formula, symmetry, system, theory, remark, result
TiNiSi-type MnNiGe (010) surface, -, 3.6 Å film, HSE06, doubtful: it includes the strain energy of another functional's geometry, E_surf 1.30 J m-2
HfZrBi (010) surface, "Pnma, orthorhombic", 7.8 Å film, PBEsol, -, N(E) within ~0.2 eV of E_F 1.046 states/eV per atom